Simulation summary

| Compound | Space group | Method | Result |
|---|---|---|---|
| As2 Ge2 Mg1 S2 | P-3m1 | r²SCAN+rVV10 | smallest principal effective mass of holes 0.54 m_e; maximum eigenvalue of the hole effective-mass tensor 2.09 m_e; hole DOS mass 1.24 m_e; VB1–VB2 splitting at the VBM 0.00 eV; closest approach in energy of the top valence band to the next lower band around the VBM 0.00 eV; energy separation between the VBM and the opposite-spin valence band edge 0.00 eV |
| SrZnO2 | Pnma | a calculation of effective masses (r²SCAN on HSE06's structure, without spin-orbit coupling) | smallest principal effective mass of holes 0.90 m_e; maximum eigenvalue of the hole effective-mass tensor 29.91 m_e; VB1–VB2 splitting at the VBM 0.01 eV; smallest vertical gap to the next band up among states near the conduction band edge 1.27 eV; closest approach in energy of the top valence band to the next lower band around the VBM 0.00 eV |